| crystal | system | functional | remark | log10 of the site-normalized net reaction rate in s⁻¹ at 150 °C, with competing channels neglected | log10 of the site-normalized net reaction rate in s⁻¹ at 250 °C, with competing channels neglected | log10 of the site-normalized net reaction rate in s⁻¹ at 350 °C, with competing channels neglected |
|---|---|---|---|---|---|---|
| amorphous SiO₂ surface with an OH density of 4.1 nm⁻² | reaction [C2H2N3]* + Hf(NMe2)4 → NMe2* + [C2H2N3]Hf(NMe2)3 (Hf(NMe2)4 = tetrakis(dimethylamido)hafnium) at a full inhibitor layer of 1,2,4-triazole (bound by triazole + OH* → C2H2N3* + H2O; 3.4 per nm²), 1.45 nm² cell, gas at 10 Pa | transition-state theory on rev-vdW-DF2//r²SCAN+rVV10 | not checked against measurements; from a constrained structure, not a true saddle; one patch of a glass that a learned potential made; the slab has a lower form; with estimated vibrations | -5.3 | -5.2 | -5.2 |